Simulation summary

Task: estimate the TASK result for Al$_2$SSe$_2$ (Imm2, #44).
Answer: CBM effective mass 0.38 mₑ

Q: What does DFT (PBEsol) give for Ba2Ga4TeSe7 (Pm)?
A: The CBM effective mass is 0.33 mₑ.

Q: What does r2SCAN meta-GGA give for scandium indium gallium nitride (ScInGaN$_3$) (P3m1, #156)?
A: The CBM effective mass is 0.41 mₑ.

Q: What does mTASK give for francium copper oxide (FrCuO$_2$) (Cmcm, #63) (remark: doubtful)?
A: The CBM effective mass is 1.75 mₑ.

Q: What does DFT (PBEsol) give for ordered Rb$_{0.5}$Na$_{0.5}$Au$_2$P (I$\bar{4}$, #82) (remark: doubtful)?
A: The CBM effective mass is 0.10 mₑ.

Task: estimate the r2SCAN meta-GGA result for CsNbS3 (Amm2) (remark: doubtful: it relaxed to a cell whose proportions differ from the given one's by over 8%).
Answer: CBM effective mass 0.67 mₑ

Task: estimate the r2SCAN meta-GGA result for Ba4ZrSnO8 (Cmmm).
Answer: CBM effective mass 0.54 mₑ

Q: What does SCAN+rVV10 give for ordered Ga$_{0.8}$Al$_{0.2}$N (R3m, #160)?
A: The CBM effective mass is 0.19 mₑ.

Task: estimate the DFT (PBEsol) result for Li2CdI4 (P-42m).
Answer: CBM effective mass 0.28 mₑ

Task: estimate the HSE12+SOC result for barium strontium bismuth oxide (Ba$_3$SrBi$_2$O) (Immm, #71).
Answer: CBM effective mass 0.18 mₑ

Q: What does TASK give for thallium gallium fluoride (TlGaF$_4$) (P4/mmm, #123) (remark: doubtful)?
A: The CBM effective mass is 0.65 mₑ.

Task: estimate the WC result for cubic antiperovskite Li$_3$OI.
Answer: CBM effective mass 0.33 mₑ